Calculated properties

crystal & case & method & remark & result \\
\hline
a-InGaO (In:Ga = 2:1) & O atom (bonded to 2 In and 1 Ga at 1.85 to 2.14 Å) (the higher in coupling of 2 such), melt-quench model no. 4, without defects & LAK on r2SCAN geometries & such values missed their lab check; a learned potential made the glass & ¹⁷O quadrupolar coupling constant C_Q 4.45 MHz \\
gaseous TaF4(NH2) & name: amidotetrafluorotantalum & G0W0@ωB97X-D3(BJ)//ωB97X-D3(BJ) & not checked against measurements & binding energy of the occupied level numbered 1 from the HOMO, degenerate sets counted once 11.5 eV; binding energy of the occupied level numbered 2 from the HOMO, degenerate sets counted once 14.6 eV; binding energy of the occupied level numbered 3 from the HOMO, degenerate sets counted once 14.9 eV; binding energy of the occupied level numbered 4 from the HOMO, degenerate sets counted once 15.2 eV; binding energy of the occupied level numbered 5 from the HOMO, degenerate sets counted once 15.5 eV; binding energy of the occupied level numbered 6 from the HOMO, degenerate sets counted once 15.6 eV \\
the reaction Ir(CH2CHCH2)(CO)3* → Ir(CH2CHCH)(CO)3* + H* on Ir(211) precovered with 7.7 NH per nm² & 1.82 nm² cell & harmonic transition-state theory on r2SCAN+rVV10//rev-vdW-DF2 & the same calculation in rev-vdW-DF2 missed its lab check on clean surfaces' barriers; an adsorbed state may be short-lived; it may split as it lands; the barrier may be far too high, as the path may not begin at the reactant's lowest pose; the barrier may be far too high, as the top wasn't joined to the reactant; no saddle, as the path falls straight to the products; may be too fast, as any rise to the separated fragments isn't counted; further bonds break past the saddle & log10(kf/s⁻¹) at 200 °C 2.8; log10(kf/s⁻¹) at 300 °C 4.6; log10(kf/s⁻¹) at 400 °C 5.9 \\
Si-O bond scission of the OSG cluster model Si(CH3)(OH)2-OSi(OH)3 by aqueous HO2⁻ (the HO2⁻ O-O bond preserved) & 3 added explicit waters, c(etchant) = 1 mol/L, along the associative path & LC-ωPBE-D3(BJ)/SMD//B3LYP-D4 & this method missed its lab check & free energy of activation ΔG_act (25 °C, max. rise from reactants or any prior minimum) 73.5 kJ/mol; log10 of the reaction rate per bond in 1/s from the Eyring equation at 25 °C with 1 M etchant -0.1 \\
gaseous HfMe(NMe2)2 & name: bis(dimethylamido)(methyl)hafnium & binary-encounter-Bethe (BEB) theory on G0W0 levels//ωB97X-D3(BJ) & not checked against measurements & σ_max (total electron-impact ionization) 26.9 Å²; position of the maximum in the electron ionisation cross-section 69 eV \\
theta-aluminum(III) oxide & complex formed by a missing Al atom and N substituting for O, charge 0, spin 1, on the Al site with 4 O at a mean 1.77 Å and the O site with 3 Al at a mean 1.83 Å, about Cs symmetry, nucleus: Al with 4 O at 1.76 to 1.84 Å and 1 N at 2.30 Å, 2.3 Å from the atom with the most spin, mean of 2 alike & DD-PBE0 on HSE06 geometries & the isotropic part lacks core polarization & isotropic ²⁷Al HFCC -4.74 MHz; b(²⁷Al) = (A∥ − A_iso)/2 1.78 MHz \\
β-Si3N4(0001) with 6.0 NH2/nm² and 6.0 NH/nm² & band of the skeletal bend at CH bonded to two C (the 3rd highest in wavenumber of 3 such; one mode per cell) at the reacting site after the step N-H* + SiPh(OMe)3 → N-SiPh(OMe)2* + MeOH, cell covering 1.5 square nanometres & rev-vdW-DF2 & not checked against measurements; the product may have lower forms; less sure, as it couples to atoms that were held & IIR per cell (E ⊥ surface) 3.5 km/mol \\
cubic aluminium antimonide & vanadium substituting for Al & r2SCAN+rVV10 with HSE06 band edges & spin-orbit coupling matters here, and is left out; less sure for a partly filled d or f shell; this method missed its lab check & acceptor ionization energy (1-/0) 1.22 eV; Ec − ε(1-/0) 0.54 eV \\